DFT results

binary-encounter-Bethe (BEB) theory on Hartree-Fock orbitals with an ωB97M-V threshold gives gaseous AlHCl2 (name: dichlorohydridoaluminium) (remark: not checked against measurements) a total cross section for ionization by electron impact at 12 eV of 0.0327 Å², a total cross section for ionization by electron impact at 15 eV of 1.11 Å², a total cross section for ionization by electron impact at 20 eV of 3.63 Å², a total cross section for ionization by electron impact at 30 eV of 6.75 Å², a total cross section for ionization by electron impact at 50 eV of 9.04 Å² and a total cross section for ionization by electron impact at 70 eV of 9.33 Å².
scalar-relativistic r²SCAN gives an isolated pair of neutral Cs and Ta atoms (lowest electronic state found, spin-unrestricted) (remark: spin-contaminated, so the true ground state's may differ) a number of unpaired electrons (n$_α$ − n$_β$) at r = 0.6 Å of 0.00.
ωB97M-V//PBE0-D3(BJ) predicts that the gas-phase reaction Cu(mmp) → Cu + mmp (mmp: 1-methoxy-2-methyl-2-propoxo) (remark: not checked against measurements) has a ΔH$_{diss}$(298 K) of the bond of 279.9 kJ mol⁻¹, a Gibbs free energy of reaction at 298 K and 1 bar of 241 kJ mol⁻¹, a Gibbs free energy of reaction at 500 K and 1 bar of 213 kJ mol⁻¹ and a Gibbs free energy of reaction at 700 K and 1 bar of 185 kJ mol⁻¹.
r²SCAN+rVV10 predicts that polar orthorhombic (Pca21) ZrO$_2$ with Ba on 3.12% of the cation sites and compensating vacancies on 1.56% of the O sites (ε = +3% (biaxial), (111) film, Zr$_{31}$BaO$_{63}$ SQS supercell, uniform P reversal, oxygen moving across the cation planes via a Pbcm structure) has a volume per cation at the transition state of 34.85 Å³ and a calculated bandgap (at the transition state) of 3.88 eV.